compound  case  functional  remark  result
gas-phase DI process e⁻ + CF3CHO → 2e⁻ + CF3⁺ + HCO  parent molecule: trifluoroacetaldehyde  PBE0-D3(BJ)//ωB97X-D3(BJ)  -  thermodynamic threshold (T = 0 K) 12.46 eV
NiAl growth by thermal ALD (Ni(C3H5)(C5H5) → AlH(CH3)2) on NiAl(110) with mixed Al/Ni termination  doses: 10 Pa for 2 s then 100 Pa for 10 s, with 5 s purges  a mean-field microkinetic model on optB88-vdW//rev-vdW-DF2 (worse than guessing on published processes)  this model missed its lab check; the model has no sink for the precursor's carbon, so any that stays limits growth; saturation is unsure, as dense layers rebuild the surface; no growth of NiAl, with solid C favoured; that may be false, as this functional puts deposition too far uphill  net Al GPC at 100 °C 0.00 atoms/nm²; net Ni GPC at 100 °C 0.00 atoms/nm²
non-crystalline TiO2 with 4.1 surface OH groups per square nanometer  H2O adsorbed on a full inhibitor layer of acetylacetone (enol) (bound by Hacac + OH* → C5H7O2* + H2O; 2.0 per nm²), cell footprint 1.46 nm², gas pressure set to 10 Pa  transition-state theory on rev-vdW-DF2//r2SCAN+rVV10  r2SCAN+rVV10 missed its lab check on layers' densities and losses; one patch of a glass that a learned potential made  log10 of the equilibrium fractional coverage by the intact molecule at 250 °C, ignoring reactions -5.8
Cl substitution for Si at the (114)[1-10] symmetric tilt GB in C11b-type MoSi2  solute on the Si site 2.0 Å away from the interface plane, boundary area of 0.81 nm² per solute atom  r2SCAN  not checked against measurements  bulk-to-segregation-site energy difference for the solute, substitutional in bulk MoSi2 as reference (negative = exothermic segregation) -1.22 eV